compound	space group	method	result
Ce₃Ti₂N₆ (cerium titanium nitride)	I4/mmm, no. 139	r2SCAN	electron effective mass 5.00 electron masses
Hf(SO4)2·4H2O	Fddd	r²SCAN+rVV10	electron effective mass 6.00 electron masses
ScIrGaAl₄ intermetallic	P4/mmm, no. 123	r2SCAN	resistivity times mean free path along worst axis 29.0 ×10⁻¹⁶ Ω m²
Sr₂TiO₃F₂	P4/nmm, no. 129	r2SCAN	field gradient Vzz (Ti) 3.26 ×10²¹ V/m²; field gradient's asymmetry (Ti) 0.00; quadrupole coupling size (Ti) 19.4 MHz; highest NQR line (Ti) 4.17 MHz